Compound & Symmetry & Case & Theory & Remark & Result \\
\hline
GaAs & - & gold at the gallium position, net spin 2 μB at charge 0 and 1 μB at charge -1 & DD-r²SCAN & the spin is unsure; such values missed their lab check & vertical luminescence energy for conduction-band electron capture, initial defect charge 0 0.79 eV; vertical photoionisation energy for electron release from charge state -1 1.00 eV; photon energy of vertical emission on hole capture at charge -1, if radiative 0.35 eV; Franck-Condon photoionization energy for hole release from charge 0 0.56 eV \\
BH$_2$OC(CH$_3$)(CHC(CH$_3$)(O))(ads) → BHOC(CH$_3$)(CHC(CH$_3$)(O))(ads) + H(ads) on Ru(0001) & - & - & r²SCAN+rVV10//rev-vdW-DF2 & the same calculation in rev-vdW-DF2 missed its lab check; a lower, chelated state may have been missed & energy barrier for the surface reaction from the adsorbed initial state 0.03 eV \\
1L-WSe$_2$ on polar 1L-Ga$_2$Se$_3$ (α-In$_2$Se$_3$ type) & - & 2×2 on √3×√3 cells, rotated by 30°, the polar layer strained to fit, the polar layer's dipole towards WSe2, which lies on its fourfold side & rev-vdW-DF2 & not checked against measurements & step in the planar-averaged electrostatic potential, upper vacuum minus lower 1.063 V \\
HfC & Fm$\bar{3}$m & aluminum interstitial migration & DFT-r2SCAN & - & Bader charge on Al in the most stable configuration 2.27 e; magnetic moment of Al in the lowest-energy state 0 μ_B; ground-state relaxation volume 18.1 Å³; d$_{min}$(Al-C) in the lowest-energy configuration 1.97 angstrom; d$_{min}$(Al-Hf) in the lowest-energy configuration 2.36 angstrom \\
reaction Cu(hfac)(vtms)* → Cu(hfac)* + vtms* on Al-terminated θ-CuAl2(001) precovered with 5.5 C2H5 per nm² & - & 1.83 nm² cell, hfac: hexafluoroacetylacetonate, vtms: vinyltrimethylsilane, SiC5H12 & r²SCAN+rVV10//rev-vdW-DF2 & the same calculation in rev-vdW-DF2 missed its lab check on clean surfaces' barriers; the surface itself rearranges; no saddle was found on the path; it binds differently on the clean surface; the clean surface's value is doubtful & gas-referenced peak energy of the proposed pathway relative to that on the bare surface 2.85 eV \\
AlAs (F-43m) with Sn on 3.12% of the Al sites (6.8×10²⁰ cm⁻³) & - & periodic array of neutral dopants, at the undoped r2SCAN lattice, no spin-orbit coupling & TASK on r²SCAN geometries & not checked against measurements; dopant states pin the Fermi level, so the carrier count is an estimate & Fermi level relative to the conduction band minimum in the rigid-band model of the undoped host with the same number of electrons 0.104 eV; DOS at the Fermi level in the rigid-band approximation (undoped host, same electron density) 1.4e+21 per eV per cm³ \\
gas-phase TiH$_3$F···BH$_3$ adduct formed prior to ligand exchange to TiH$_4$ and BH$_2$F & - & singlet & ωB97X-D3(BJ) & - & r(B–F) for the bond made in the reaction 3.42 angstrom; B–F Mayer BO (bond made in the reaction) 0.00 \\
HfO$_2$($\bar{1}$11) (monoclinic, fluorinated, F coverage 18.3 nm⁻²) & - & Si atom (bonded to 3 H and Si; 1.5 Å above the adsorbate-free surface's top heavy atom) of intact adsorbed Si2H6, coverage 0.76 per nm² & PBEsol ΔSCF on r²SCAN+rVV10 geometries & not checked against measurements; the surface is metastable, as it has a lower form & Si 2p3/2 core-level shift with respect to Si bound to 3 H and another Si in gaseous Si$_2$H$_6$ -0.04 eV \\
reaction TaHCp2(NH)* + H* → TaCp2(NH)* + H2* on N-terminated ε-TaN(10-11) & - & - & optB88-vdW//rev-vdW-DF2 & the same calculation in rev-vdW-DF2 missed its lab check; the barrier may be far too high, as the path may not begin at the reactant's lowest pose; the path's real top is probably higher; probably too high; only an estimate, as no saddle converged; a reactant or product has no intact minimum & E$_{TS}$ − E$_{IS}$, with the reactants adsorbed separately as the initial state 1.85 eV \\
ZrN & Fm$\bar{3}$m & in uniaxial strain normal to (100), lateral lattice held & DFT-r2SCAN & not checked against measurements; approximate; only a few wavevectors were tested & true stress at the onset of the first instability (soft phonon mode) 31.2 GPa; engineering strain at which the crystal first becomes unstable in tension 10.7 % \\
α-cristobalite SiO$_2$(101) surface with a single-silanol density of 4.9 nm⁻² & - & reaction O-SiHMe2* + O3 → O-SiHMe(OOOMe)* (oxidant's insertion; following O-H* + SiH2Me2 → O-SiHMe2* + H2; the grafted Si is bonded to one O of the surface), 1.63 nm² cell & transition-state theory on rev-vdW-DF2//r²SCAN+rVV10 & not checked against measurements; a lower path may exist; a spin crossing wasn't calculated; one determinant describes ozone poorly; other bonds change too & log₁₀ of the rate of crossing the barrier from the gas, per free site, in s⁻¹, at p = 1 Torr and T = 100 °C -6.3; log₁₀ of the rate of crossing the barrier from the gas, per free site, in s⁻¹, at p = 1 Torr and T = 200 °C -4.6; log₁₀ of the rate of crossing the barrier from the gas, per free site, in s⁻¹, at p = 1 Torr and T = 300 °C -3.4; log₁₀ of the rate of crossing the barrier from the gas, per free site, in s⁻¹, at p = 1 Torr and T = 400 °C -2.5; log₁₀ of the first-order rate constant for reaction from the adsorbed state, in s⁻¹, at 100 °C 0.2; log₁₀ of the first-order rate constant for reaction from the adsorbed state, in s⁻¹, at 200 °C 2.6 \\
reaction Rh(acac)3* → Rh(acac)2* + acac* on Rh(211) precovered with 5.6 NH per nm² & - & 1.78 nm² cell, acac: acetylacetonate & optB88-vdW//rev-vdW-DF2 & the same calculation in rev-vdW-DF2 missed its lab check on clean surfaces' barriers; any barrier to entering the layer is left out; DFT didn't follow the whole path & apparent activation barrier, referenced to the gas-phase reactant -0.40 eV \\
Si2CN4 & Aea2 & Ni on C's site & DFT-HSE06 & this charge state isn't settled & nearest-neighbour Ni–N distance, charge state +2 1.77 angstrom; off-center distance of the Ni dopant, charge state +2 1.35 angstrom; nearest-neighbour Ni–N distance, charge state +1 1.67 angstrom; off-center distance of the Ni dopant, charge state +1 1.14 angstrom; nearest-neighbour Ni–N distance, charge state 0 1.69 angstrom; off-center distance of the Ni dopant, charge state 0 1.02 angstrom \\
gaseous BH(OMe) & - & name: hydrido(methoxo)boron & binary-encounter-Bethe (BEB) theory on Hartree-Fock orbitals with an ωB97M-V threshold & this method missed its lab check & σ$_{max}$ (total electron-impact ionization) 6.46 Å² \\
rutile (TiO$_2$) & - & titanium-site vacancy, net spin 1 μB at charge -3 and 0 μB at charge -4 & DFT-HSE06 & one charge is never the lowest (negative U); an unsure charge correction; depends on the cell's size & mass-weighted atomic displacement between the relaxed -3 and -4 charge states 3.26 amu^½ Å; max. atomic displacement, -3/-4 0.24 angstrom \\
Re & P6$_3$/mmc & isolated [0001] wire in vacuum, 0.46 nm in diameter,, 5 atoms per repeat & DFT-r2SCAN & - & broken-bond fraction of the ideal bulk-truncated structure (bulk bonds ≤ 3.29 Å) 60 %; fraction of undercoordinated atoms in the ideal bulk-cut structure 100 % \\
cubic Sc2O3 & Ia-3 & F on O's site next to Zr on Sc's site, charge -2, on the Sc site with 6 O at 2.08 to 2.16 Å & DFT-r2SCAN & such values missed their lab check, which had only other elements & initial-state chemical shift of the scandium 2p binding energy for one atom 4.4 Å from the centre of the defect, referenced to the perfect lattice -0.60 eV; initial-state chemical shift of the scandium 2p binding energy for one atom 4.5 Å from the centre of the defect, referenced to the perfect lattice -0.89 eV; initial-state chemical shift of the scandium 2p binding energy for one atom 4.6 Å from the centre of the defect, referenced to the perfect lattice -0.99 eV \\
bare Ta(110) & - & surface Ta atom (bonded to H and 10 Ta, and to C of the adsorbate; 0.1 Å above the adsorbate-free surface's top heavy atom) beside intact adsorbed SiMe3(NHSiMe3), coverage 0.81 per nm² & RPBE ΔSCF on r²SCAN+rVV10 geometries & its lab check passed, but had no case like this & Ta 4f7/2 core-level binding energy relative to E$_F$ (calibrated against one experimental peak) 22.02 eV; Ta 4f7/2 relative binding energy (substrate line set to zero) 0.45 eV \\
amorphous Ga-Zn-O with Ga:Zn = 1:1 & - & Ga atom (with a share of the trapped electrons; neighbours O at 1.87, 1.89 and 1.96 Å; nearest metal Zn at 2.37 Å; 2.72 Å from the defect) at an O vacancy holding one H (charge -1; as H on metal; the missing O was bonded to 1 Ga and 2 Zn; nearest metals Zn at 1.5 Å, Zn at 2.1 Å, Ga at 2.7 Å, Ga at 2.9 Å and Ga at 3.4 Å) & DFT-r2SCAN & not checked against measurements; a learned potential made the glass; metals trap two of the electrons; without the cell's charged background, about 0.2 eV higher per unit of positive charge; with the core hole its sign may differ & ΔE$_B$(Ga 1s, initial state) with respect to the pristine-film Ga average -0.58 eV; initial-state gallium 1s core-electron binding energy minus that of the same atom without the defect -0.48 eV \\
gaseous Ta(O)H2 & - & name: dihydridooxotantalum & binary-encounter-Bethe (BEB) theory on G0W0 levels//ωB97X-D3(BJ) & not checked against measurements & σ$_{max}$ (total electron-impact ionization) 7.66 Å²; electron energy at the peak of the ionisation cross section 72 eV \\
monoclinic Ga$_2$O$_3$ & - & complex of chlorine at the oxygen position and iron at the gallium position, charge +1, spin 5/2, on the O site with 3 Ga at a mean 1.91 Å and the Ga site with 6 O at a mean 2.00 Å, about C1 symmetry, nucleus: Fe with 5 O at 1.93 to 2.13 Å and 1 Cl at 2.40 Å, part of the defect and with the most spin & DFT-HSE06 & transition-metal guests' couplings missed their lab check; the orbital term is left out, and may be large & ⁵⁷Fe isotropic HFC constant -20.4 MHz; anisotropic ⁵⁷Fe hyperfine coupling constant b (A∥ = a + 2b) -0.08 MHz \\
β-SiC & - & complex of phosphorus at the silicon position and a silicon-site vacancy, 3C polytype, charge 0, spin 3/2, about Cs symmetry & DD-PBE0 on HSE06 geometries & - & integrated spin density summed over all C sites 2.84 electrons; integrated spin density summed over all P sites 0.01 electrons; integrated spin density summed over all Si sites 0.15 electrons \\
interstitial H near the interface of amorphous Al2O3 on ZnO(11-20) & - & 4.2 Å into the amorphous Al2O3 from interface 2, bonded to 1 O at charge +1, bonded to 1 Al at charge -1, Fermi level at the VBM of ZnO, against H2 molecules & DFT-HSE06 & one site in one model; includes a wider rearrangement of the stack; not checked against measurements & E$_f$ (q = -1) 3.85 eV \\
Cl on O's site in amorphous Ga-Zn oxide (Ga:Zn = 5:1) & - & at an O site originally bonded to Ga at 1.81 Å, Ga at 1.92 Å, Zn at 2.02 Å & HSE06 (relaxed in HSE06) & a learned potential made the glass; not checked against measurements; one site in one model; the ion has left its site, so it's more like an interstitial near a neutral vacancy; includes a lasting rearrangement of the glass & (+1/-1) defect level below the bottom of the conduction band -0.18 eV \\
monoclinic ZrO$_2$ & P2$_1$/c & complex of magnesium at the zirconium position and yttrium at the zirconium position, charge 0, spin 1/2, about C1 symmetry, nucleus: Zr with 7 O at 2.06 to 2.32 Å, 2.32 Å from the atom with the most spin & DFT-HSE06 & the sign means little, as η is near 1 & e²qQ/h (⁹¹Zr) -39.6 MHz; quadrupole asymmetry parameter 0.98 \\
TiSi2 & Fddd & interstitial B next to a vacancy of Ti, in a hole beside the vacant site, with a the shortest axis and c the longest & RPBE + defect scattering theory & not checked against measurements; another form has nearly the same energy & average residual resistivity per at.% over crystal directions, dilute limit 35.2 μΩ cm per at.% \\
amorphous In-Zn-O with In:Zn = 2:1 & - & O atom (bonded to 3 In and 1 Zn; 2.67 Å from the defect) at an O vacancy with one H 2.5 Å away (charge -1; as H on metal; the missing O was bonded to 4 In; the metals nearest to the vacant site are In at 1.6 Å, In at 1.9 Å, In at 2.4 Å, In at 2.6 Å and Zn at 3.6 Å) & DFT-r2SCAN & such values missed their lab check; a learned potential made the glass; it may ionize in a larger cell; metals trap two of the electrons, and in HSE06 such forms are almost never as stable as charge +1; the sign means little, as η is near 1 & ¹⁷O quadrupole coupling constant (C_Q) -1.70 MHz; η (EFG) 0.95 \\
the reaction AlI3* → AlI2* + I* on Al/Co-terminated CoAl(110) precovered with 3.3 PF3 per nm² & - & 0.91 nm² cell & harmonic transition-state theory on RPBE//rev-vdW-DF2 & the layer rearranges into a higher form than its reference, and a lower one may exist; may be too fast, as any rise to the separated fragments isn't counted & log10(reaction probability per collision from the gas) at 300 °C, site blocking by the layer ignored -11.4 \\
aqueous conversion of [Mn(C3H2O4)2(H2O)2]²⁻ (octahedral, sextet, ligand bound by 4 carboxyl O) to [Mn(C3H2O4)2]²⁻ (tetrahedral, sextet, ligand bound by 4 carboxyl O) & - & balanced by liquid water; ligand, in any protonation state: malonate & ωB97M-V/SMD//B3LYP-D4 with no outer waters & not checked against measurements & standard free energy change ΔG° at 25 °C 19.8 kJ mol⁻¹ \\
WSi$_2$ & I4/mmm & V_Si–N complex, N next to 1 Si and 4 W, including the vacancy's formation, N taken from NH3 with release of H2, removed Si referred to the pure element & DFT-r2SCAN & not checked against measurements; vacancy energies converge slowly with the cell's size in this crystal & solution energy E$_{sol}$ excluding zero-point energy 4.33 eV; solution energy E$_{sol}$ including zero-point energy 3.90 eV \\
amorphous In-Ga-O with In:Ga = 1:5 & - & In atom (bonded to 6 O; 3.98 Å from the defect) at an O vacancy holding two H (charge +2; as one H on metal and a hydroxyl; the missing O was bonded to 1 In and 2 Ga; nearest metals Ga at 1.8 Å, Ga at 1.9 Å, In at 2.5 Å, Ga at 3.2 Å and Ga at 3.6 Å) & DFT-r2SCAN & such values missed their lab check, which had only other elements; a learned potential made the glass & ¹¹⁵In C_Q 195 MHz; η (EFG) 0.76 \\
amorphous indium gallium zinc oxide with an atomic ratio of In:Ga:Zn = 1:3:2 & - & O atom (bonded to 2 Ga and 1 Zn at 1.82 to 1.95 Å), defect-free, quenched sample 8 & LAK on r²SCAN geometries & such values missed their lab check; a learned potential made the glass & ¹⁷O quadrupole coupling constant (C_Q) 4.17 MHz \\